According to ωB97M-V/C-PCM//B3LYP-D4, HF-mediated Si–N bond cleavage in the SiF3-NHSiH3 cluster model of SiN_x in water (with 6 extra explicit water molecules and 1 M etchant, via an associative route) (remark: this method missed its lab check) has a ΔG of the reactant complex vs. separated reactants (25 °C) of 44.1 kJ/mol, an activation free energy ΔG‡ from the isolated reactants to TS1 at 25 °C (H transfer with formation of the Si-F bond) of 48.9 kJ/mol, a Gibbs free energy at 25 °C of adduct intermediate Int1 referenced to the infinitely separated reactants of 2.9 kJ/mol, a ΔG of TS2 vs. separated reactants (H transfer, 25 °C) of 6.5 kJ/mol, a free energy of intermediate 2 (an adduct) with respect to the isolated reactants at 25 °C of -18.2 kJ/mol and a G_rel of the 3rd TS (Si-O bond-forming step, T = 25 °C, zero at separated reactants) of 4.6 kJ/mol. According to LC-ωPBE-D3(BJ)/SMD//B3LYP-D4, Si–O bond cleavage in SiF3-OSn(OH)3 (tin silicate cluster model) by HF with H3O⁺ in aqueous solution (explicit solvation by 3 extra waters, 1 molar etchant in preassociated form, associative channel) (remark: this method missed its lab check; includes the metal's uptake of water; the metal may hold too few waters; forms with a further bridge, which can be much lower, were left out) has a ΔG of the reactant complex vs. separated reactants (25 °C) of -58.9 kJ/mol, an activation free energy ΔG‡ from the isolated reactants to TS1 at 25 °C (H transfer with formation of the Si-F bond) of -35.6 kJ/mol, a Gibbs free energy at 25 °C of adduct intermediate Int1 referenced to the infinitely separated reactants of -60.2 kJ/mol, a ΔG of TS2 vs. separated reactants (H transfer, 25 °C) of -37.6 kJ/mol, a free energy of intermediate 2 (an adduct) with respect to the isolated reactants at 25 °C of -49.7 kJ/mol and a G_rel of the 3rd TS (Si-O bond-forming step, T = 25 °C, zero at separated reactants) of -38.2 kJ/mol. According to r²SCAN-D4/SMD//B3LYP-D4, the Ge(GeH3)(OH)2-GeH3 + F⁻ reaction in water (Ge-Ge cleavage, Ge cluster model) (with 6 extra explicit water molecules and 1 M etchant, via an associative route) (remark: this method missed its lab check) has a ΔG of the reactant complex vs. separated reactants (25 °C) of 1.7 kJ/mol, a free energy of the Ge–F bond-forming transition state TS1 relative to the isolated reactants at 25 °C of 36.1 kJ/mol, a Gibbs free energy at 25 °C of adduct intermediate Int1 referenced to the infinitely separated reactants of 32.7 kJ/mol, a Gibbs free energy of TS2 (Ge–Ge bond cleavage) relative to the separated reactants at 25 °C of 99.3 kJ/mol, a Gibbs free energy change at 25 °C from the separated reactants to the second intermediate, with the bond broken and a new group bonded to the central atom of 83.8 kJ/mol and a Gibbs free energy of TS3 (H transfer) relative to the separated reactants at 25 °C of 88.2 kJ/mol. At the r²SCAN-D4/SMD//B3LYP-D4 level, Si-N bond cleavage in Si(NHSiH3)2(NH2)-NHSiH3 (silicon nitride cluster model) by HO2⁻ in water, O-O bond of HO2⁻ retained (with 3 extra explicit water molecules and 1 M etchant, via an associative route) (remark: this method missed its lab check) shows a ΔG of the reactant complex vs. separated reactants (25 °C) of -0.3 kJ/mol, a free energy of the Si–O bond-forming transition state TS1 relative to the isolated reactants at 25 °C of 36.0 kJ/mol, a Gibbs free energy at 25 °C of adduct intermediate Int1 referenced to the infinitely separated reactants of 20.8 kJ/mol, a ΔG of TS2 vs. separated reactants (H transfer, 25 °C) of 36.1 kJ/mol, a free energy of intermediate 2 (an adduct) with respect to the isolated reactants at 25 °C of 37.7 kJ/mol and a TS3 free energy vs. free reactants (Si-N bond rupture, 25 °C) of 43.7 kJ/mol. According to LC-ωPBE-D3(BJ)/SMD//B3LYP-D4, OH⁻-mediated Hf–O bond scission in the HfO2 model cluster Hf(OH)3-OHf(OH)3 in water (6 additional explicit water molecules, 1 M etchant, hydrolysis) (remark: this method missed its lab check; includes the metal's uptake of water; the metal may hold too few waters; forms with a further bridge, which can be much lower, were left out) has a ΔG of the reactant complex vs. separated reactants (25 °C) of -157.7 kJ/mol, a Gibbs free energy of activation for Hf–O bond cleavage at 25 °C relative to the separated reactants of -104.4 kJ/mol and a Gibbs free energy change from the separated reactants to the product complex at 25 °C of -137.6 kJ/mol. At the DLPNO-CCSD(T)/CBS//B3LYP-D4 plus ωB97M-V/SMD solvation level, aqueous Si–H hydrolysis on silicon with NH3 as promoter (cluster model: Si(SiH3)2F-H) (with 3 extra explicit water molecules and 1 M etchant, via an associative route) (remark: this method missed its lab check) shows a ΔG of the reactant complex vs. separated reactants (25 °C) of 30.1 kJ/mol, an activation free energy ΔG‡ from the isolated reactants to TS1 at 25 °C (H transfer with formation of the Si-O bond) of 40.8 kJ/mol, a ΔG(INT) vs. separated reactants (adduct, 25 °C) of 31.4 kJ/mol, a relative Gibbs energy of TS2 (Si-H cleavage and H transfer, 25 °C, separated reactants = 0) of 67.7 kJ/mol and a Gibbs free energy change from the separated reactants to the product complex at 25 °C of -59.7 kJ/mol. At the ωB97M-V/C-PCM//B3LYP-D4 level, the aqueous cleavage of the Ge-O bond of GeH2(GeH3)-OH (a cluster model of germanium) by water (3 further explicit waters, in pure water, associative path) (remark: this method missed its lab check) shows a ΔG of the reactant complex vs. separated reactants (25 °C) of 15.6 kJ/mol, a ΔG(INT) vs. separated reactants (adduct, 25 °C) of 108.5 kJ/mol and a Gibbs free energy change from the separated reactants to the product complex at 25 °C of 17.3 kJ/mol. According to ωB97M-V/C-PCM//B3LYP-D4, the aqueous cleavage of the Ta-O bond of TaO(OH)2-OTaO(OH)2 (a cluster model of Ta2O5) by HF2⁻ with NH4⁺ (3 further explicit waters, etchant at 1 mol/L, its parts already together, a path on which the metal first binds the new group) (remark: this method missed its lab check; includes the metal's uptake of water; the metal may hold too few waters; forms with a further bridge, which can be much lower, were left out) has a ΔG of the reactant complex vs. separated reactants (25 °C) of -108.9 kJ/mol, a free-energy difference at 25 °C (first intermediate, with the bond intact and a non-water entering group attached to the metal, minus separated reactants) of -187.8 kJ/mol, a relative free energy of TS3 (2 H transfers, 25 °C, isolated reactants = 0) of -157.1 kJ/mol, a free energy of intermediate 3 with respect to the isolated reactants at 25 °C (bond not yet cleaved, metal bearing a new group other than water) of -190.8 kJ/mol and a Gibbs free energy change from the separated reactants to the product complex at 25 °C of -188.6 kJ/mol. According to LC-ωPBE-D3(BJ)/SMD//B3LYP-D4, Si–N bond scission by aqueous HF/HCl in the SiN_x model cluster Si(OH)2F-NHSiH3 (explicit solvation by 3 extra waters, 1 molar etchant in preassociated form, associative channel) (remark: this method missed its lab check) has a ΔG of the reactant complex vs. separated reactants (25 °C) of 18.0 kJ/mol, a free energy of the Si–F bond-forming transition state TS1 relative to the isolated reactants at 25 °C of 34.1 kJ/mol, a ΔG(INT) vs. separated reactants (adduct, 25 °C) of -21.5 kJ/mol, a ΔG‡(TS2) with respect to the separated reactants for Si–N bond scission at 25 °C of -5.3 kJ/mol and a Gibbs free energy change from the separated reactants to the product complex at 25 °C of -61.0 kJ/mol. According to DLPNO-CCSD(T)/CBS//B3LYP-D4 plus ωB97M-V/SMD solvation, SiH3-SiH3 + H2O in water, Si-Si bond cleavage (cluster model of silicon) (pure water, 4 explicit water molecules added, via the associative pathway) (remark: this method missed its lab check) has a ΔG of the reactant complex vs. separated reactants (25 °C) of 25.5 kJ/mol, a Gibbs free energy at 25 °C of adduct intermediate Int1 referenced to the infinitely separated reactants of 132.0 kJ/mol, a Gibbs free energy of TS2 (Si–Si bond cleavage) relative to the separated reactants at 25 °C of 143.1 kJ/mol, a Gibbs free energy change at 25 °C from the separated reactants to the second intermediate, with the bond broken and a new group bonded to the central atom of 122.6 kJ/mol, a relative free energy of TS3 (2 H transfers, 25 °C, isolated reactants = 0) of 123.3 kJ/mol and a Gibbs free energy change from the separated reactants to the product complex at 25 °C of -47.6 kJ/mol. At the ωB97M-V/SMD//B3LYP-D4 level, the aqueous cleavage of the Si-H bond of Si(OSiH3)(SiH3)2-H (a cluster model of silicon's native oxide) by water (helped by NH3) (3 further explicit waters, etchant at 1 mol/L, associative path) (remark: this method missed its lab check) shows a ΔG of the reactant complex vs. separated reactants (25 °C) of 30.6 kJ/mol, an activation free energy ΔG‡ from the isolated reactants to TS1 at 25 °C (H transfer with formation of the Si-O bond) of 45.9 kJ/mol, a ΔG(INT) vs. separated reactants (adduct, 25 °C) of 38.1 kJ/mol, a relative Gibbs energy of TS2 (Si-H cleavage and H transfer, 25 °C, separated reactants = 0) of 67.4 kJ/mol and a Gibbs free energy change from the separated reactants to the product complex at 25 °C of -57.0 kJ/mol. At the ωB97M-V/SMD//B3LYP-D4 level, the aqueous cleavage of the Si-Si bond of SiH2(SiH3)-SiH3 (a cluster model of silicon) by HF (1 further explicit water, etchant at 1 mol/L, associative path) (remark: this method missed its lab check) shows a ΔG of the reactant complex vs. separated reactants (25 °C) of 23.0 kJ/mol, an activation free energy ΔG‡ from the isolated reactants to TS1 at 25 °C (H transfer with formation of the Si-F bond) of 149.2 kJ/mol, a ΔG(separated reactants → TS2) at 25 °C (H transfer with Si–Si bond breaking) of 148.1 kJ/mol and a Gibbs free energy change from the separated reactants to the product complex at 25 °C of -57.1 kJ/mol. At the DLPNO-CCSD(T)/CBS//B3LYP-D4 plus ωB97M-V/SMD solvation level, the reaction SiF3-SiH2OH + HF (Si-Si cleavage, aqueous, Si cluster model) (with 3 extra explicit water molecules and 1 M etchant, via an associative route) (remark: this method missed its lab check) shows a ΔG of the reactant complex vs. separated reactants (25 °C) of 26.0 kJ/mol, a Gibbs energy of the first transition state relative to the separated reactants (Si-F forms, Si-O forms and H transfer, 25 °C) of 65.7 kJ/mol, a ΔG(INT) vs. separated reactants (adduct, 25 °C) of 46.4 kJ/mol, a ΔG(TS2) vs. separated reactants (Si–Si cleavage, 3 H transfers, 25 °C) of 96.8 kJ/mol and a Gibbs free energy change from the separated reactants to the product complex at 25 °C of -114.6 kJ/mol. At the r²SCAN-D4/SMD//B3LYP-D4 level, the aqueous cleavage of the B-O bond of B(OH)2-OSi(OH)3 (a cluster model of borosilicate glass) by H3PO4 (4 further explicit waters, etchant at 1 mol/L, associative path) (remark: this method missed its lab check) shows a ΔG of the reactant complex vs. separated reactants (25 °C) of 5.7 kJ/mol, a free energy of the B–O bond-forming transition state TS1 relative to the isolated reactants at 25 °C of 29.2 kJ/mol, a Gibbs free energy at 25 °C of adduct intermediate Int1 referenced to the infinitely separated reactants of 19.8 kJ/mol, a ΔG of TS2 vs. separated reactants (H transfer, 25 °C) of 37.8 kJ/mol, a free energy of intermediate 2 (an adduct) with respect to the isolated reactants at 25 °C of 37.5 kJ/mol and a TS3 free energy vs. free reactants (B-O bond rupture, 25 °C) of 46.8 kJ/mol. At the ωB97M-V/SMD//B3LYP-D4 level, the aqueous cleavage of the Ti-O bond of Ti(OH)2F-OTi(OH)3 (a cluster model of TiO2) by H2O2 (keeping its O-O bond) (3 further explicit waters, etchant at 1 mol/L, a path on which the metal first binds the new group) (remark: this method missed its lab check; includes the metal's uptake of water; the metal may hold too few waters; forms with a further bridge, which can be much lower, were left out) shows a ΔG of the reactant complex vs. separated reactants (25 °C) of -12.6 kJ/mol, an activation free energy ΔG‡ from the isolated reactants to TS1 at 25 °C (H transfer with formation of the Ti-O bond) of 0.4 kJ/mol, a free-energy difference at 25 °C (first intermediate, with the bond intact and a non-water entering group attached to the metal, minus separated reactants) of -33.0 kJ/mol, a ΔG of TS2 vs. separated reactants (H transfer, 25 °C) of -32.2 kJ/mol, a G_rel of intermediate 2 after coordination of a new non-water ligand to the metal and before bond cleavage (25 °C, reference: separated reactants) of -54.4 kJ/mol and a Gibbs free energy of TS3 (H transfer) relative to the separated reactants at 25 °C of -5.2 kJ/mol. According to r²SCAN-D4/SMD//B3LYP-D4, the aqueous oxidation of the Si-P bond of Si(OH)3-PH2 (a cluster model of phosphorus-doped silicon) by peracetic acid (stepwise oxidative pathway, 1 M etchant, 3 added explicit waters) (remark: this method missed its lab check) has a ΔG of the reactant complex vs. separated reactants (25 °C) of 15.6 kJ/mol, a Gibbs energy of the first transition state relative to the separated reactants (P-O forms, O-O breaks and H transfer, 25 °C) of 40.0 kJ/mol, a Gibbs energy of the first intermediate relative to the separated reactants (with the bond whole after the oxidant has split, 25 °C) of -317.5 kJ/mol, a G(TS2) − ΣG(isolated reactants) for the Si–O bond-forming step at 25 °C of -288.6 kJ/mol, a Gibbs energy of the second intermediate relative to the separated reactants (adduct after the oxidant has split, 25 °C) of -302.5 kJ/mol and a Gibbs free energy change from the separated reactants to the product complex at 25 °C of -410.8 kJ/mol. At the LC-ωPBE-D3(BJ)/SMD//B3LYP-D4 level, the aqueous cleavage of the Hf-N bond of HfF3-NHHf(OH)3 (a cluster model of the oxidised surface of a nitride of Hf) by acid hydrolysis with H3O⁺ (3 further explicit waters, etchant at 1 mol/L, hydrolysis) (remark: this method missed its lab check; includes the metal's uptake of water; the metal may hold too few waters; forms with a further bridge, which can be much lower, were left out) shows a ΔG of the reactant complex vs. separated reactants (25 °C) of -216.9 kJ/mol, a Gibbs free energy of activation for Hf–N bond cleavage at 25 °C relative to the separated reactants of -139.8 kJ/mol and a Gibbs free energy change from the separated reactants to the product complex at 25 °C of -257.9 kJ/mol. According to ωB97M-V/SMD//B3LYP-D4, the aqueous cleavage of the Sc-N bond of Sc(OH)F(H2O)-NHSc(OH)2(H2O) (a cluster model of ScN) by F⁻ (3 further explicit waters, etchant at 1 mol/L, a path on which the metal first binds the new group) (remark: this method missed its lab check; includes the metal's uptake of water; the metal may hold too few waters; forms with a further bridge, which can be much lower, were left out) has a ΔG of the reactant complex vs. separated reactants (25 °C) of -59.8 kJ/mol, a free energy of the Sc–F bond-forming transition state TS1 relative to the isolated reactants at 25 °C of -35.6 kJ/mol, a relative Gibbs energy ΔG of the intermediate (bond uncleaved, incoming non-water group bound to the metal, 25 °C, separated reactants as zero) of -86.9 kJ/mol, a ΔG_TS2 (Sc-N breaking + H transfer, T = 25 °C, relative to the free reactants) of -40.4 kJ/mol and a Gibbs free energy change from the separated reactants to the product complex at 25 °C of -146.8 kJ/mol. At the PBE0-D3(BJ)/SMD//B3LYP-D4 level, the wet-etch reaction in which aqueous OH⁻ breaks the Si-Si bond of silicon modeled as a Si(SiH3)(OH)2-SiH3 cluster (no extra explicit H2O, [etchant] = 1 M, associative mechanism) (remark: this method missed its lab check; with so few waters the separated reactants lie too high, so the etchant seems too reactive) shows a ΔG of the reactant complex vs. separated reactants (25 °C) of -60.5 kJ/mol, a free energy of the Si–O bond-forming transition state TS1 relative to the isolated reactants at 25 °C of -1.9 kJ/mol, a Gibbs free energy at 25 °C of adduct intermediate Int1 referenced to the infinitely separated reactants of -42.8 kJ/mol, a Gibbs free energy of TS2 (Si–Si bond cleavage) relative to the separated reactants at 25 °C of -42.1 kJ/mol, a Gibbs free energy change at 25 °C from the separated reactants to the second intermediate, with the bond broken and a new group bonded to the central atom of -73.1 kJ/mol and a Gibbs free energy of TS3 (H transfer) relative to the separated reactants at 25 °C of -70.2 kJ/mol. According to ωB97M-V/C-PCM//B3LYP-D4, Si–Si bond rupture in aqueous medium with F⁻ as the etching species (silicon represented by the cluster SiH(SiH3)2–SiH3) (cluster-continuum, 1 added explicit waters, etchant at 1 M, addition–elimination via an adduct) (remark: this method missed its lab check; with so few waters the separated reactants lie too high, so the etchant seems too reactive) has a ΔG of the reactant complex vs. separated reactants (25 °C) of 18.5 kJ/mol, a Gibbs free energy at 25 °C of adduct intermediate Int1 referenced to the infinitely separated reactants of 11.7 kJ/mol, a Gibbs free energy of TS2 (Si–Si bond cleavage) relative to the separated reactants at 25 °C of 70.1 kJ/mol, a Gibbs free energy change at 25 °C from the separated reactants to the second intermediate, with the bond broken and a new group bonded to the central atom of 60.2 kJ/mol, a ΔG‡ of TS3 for Si–O formation with H transfer at 25 °C, measured from the separated reactants of 63.1 kJ/mol and a Gibbs free energy change from the separated reactants to the product complex at 25 °C of -48.9 kJ/mol. According to LC-ωPBE-D3(BJ)/SMD//B3LYP-D4, the Si–O bond-breaking reaction between the F⁻ ion and Si(OH)3-OH under aqueous conditions (with 6 extra explicit water molecules and 1 M etchant, via an associative route) (remark: this method missed its lab check) has a ΔG of the reactant complex vs. separated reactants (25 °C) of 6.7 kJ/mol, a free energy of the Si–F bond-forming transition state TS1 relative to the isolated reactants at 25 °C of 39.5 kJ/mol, a ΔG(INT) vs. separated reactants (adduct, 25 °C) of 27.6 kJ/mol, a relative Gibbs energy of TS2 at 25 °C (Si-O cleavage and 2 H transfers, separated reactants set to zero) of 69.9 kJ/mol and a Gibbs free energy change from the separated reactants to the product complex at 25 °C of 15.5 kJ/mol. According to LC-ωPBE-D3(BJ)/SMD//B3LYP-D4, the aqueous cleavage of the W-N bond of WO2(OH)-NHWO2OH (a cluster model of the oxidised surface of a nitride of W) by F⁻ (3 further explicit waters, etchant at 1 mol/L, a path on which the metal first binds the new group) (remark: this method missed its lab check; includes the metal's uptake of water; the metal may hold too few waters; forms with a further bridge, which can be much lower, were left out) has a ΔG of the reactant complex vs. separated reactants (25 °C) of -59.6 kJ/mol, an activation free energy ΔG‡ from the isolated reactants to TS1 at 25 °C (H transfer with formation of the W-F bond) of -35.2 kJ/mol, a relative Gibbs energy ΔG of the intermediate (bond uncleaved, incoming non-water group bound to the metal, 25 °C, separated reactants as zero) of -91.3 kJ/mol, a ΔG‡(TS2) with respect to the separated reactants for W–N bond scission at 25 °C of -58.4 kJ/mol and a Gibbs free energy change from the separated reactants to the product complex at 25 °C of -120.2 kJ/mol. According to PBE0-D3(BJ)/SMD//B3LYP-D4, the aqueous cleavage of the Si-N bond of Si(OSiH3)(NH2)2-NHSiH3 (a cluster model of silicon oxynitride) by water (helped by NH3) (3 further explicit waters, etchant at 1 mol/L, associative path) (remark: this method missed its lab check) has a ΔG of the reactant complex vs. separated reactants (25 °C) of 15.9 kJ/mol, a free energy of the Si–O bond-forming transition state TS1 relative to the isolated reactants at 25 °C of 48.4 kJ/mol, a Gibbs free energy at 25 °C of adduct intermediate Int1 referenced to the infinitely separated reactants of 42.5 kJ/mol, a free energy of intermediate 2 (an adduct) with respect to the isolated reactants at 25 °C of 41.2 kJ/mol, a Gibbs energy of the third reaction intermediate (adduct) minus the summed Gibbs energies of the individual reactants at 25 °C of -6.1 kJ/mol and a G_rel of the 4th TS (H transfer, 25 °C, zero at separated reactants) of 39.8 kJ/mol. At the ωB97M-V/C-PCM//B3LYP-D4 level, the aqueous cleavage of the Si-Si bond of SiH(SiH3)(OH)-SiH3 (a cluster model of silicon) by NH2O⁻ (3 further explicit waters, etchant at 1 mol/L, associative path) (remark: this method missed its lab check) shows a ΔG of the reactant complex vs. separated reactants (25 °C) of -27.2 kJ/mol, an activation free energy ΔG‡ from the isolated reactants to TS1 at 25 °C (H transfer with formation of the Si-O bond) of 6.2 kJ/mol, a Gibbs free energy at 25 °C of adduct intermediate Int1 referenced to the infinitely separated reactants of -16.0 kJ/mol, a Gibbs free energy of TS2 (Si–Si bond cleavage) relative to the separated reactants at 25 °C of -0.7 kJ/mol, a Gibbs free energy change at 25 °C from the separated reactants to the second intermediate, with the bond broken and a new group bonded to the central atom of -16.3 kJ/mol and a Gibbs free energy of TS3 (H transfer) relative to the separated reactants at 25 °C of -13.3 kJ/mol.